{"compound": "low-density amorphous InGaZnO4 (5.24 g/cm³)", "system": "In atom (with a share of the trapped electrons; neighbours O at 2.16, 2.18 and 2.19 Å; nearest metal Ga at 3.07 Å; 2.86 Å from the defect) at interstitial H (charge -1; as a hydroxyl; nearest metals Zn at 2.4 Å, In at 2.7 Å, Zn at 2.8 Å, In at 2.9 Å and In at 2.9 Å)", "method": "r2SCAN meta-GGA", "remark": "not checked against measurements; a learned potential made the glass; it may ionize in a larger cell; metals trap two of the electrons, and in HSE06 such forms are almost never as stable as charge +1; without the cell's charged background, about 0.2 eV higher per unit of positive charge; with the core hole its sign may differ", "initial-state In 1s binding-energy shift (relative to its element's mean in the defect-free film) [eV]": 0.14, "initial-state In 1s binding-energy shift (relative to the same atom without the defect) [eV]": -0.18}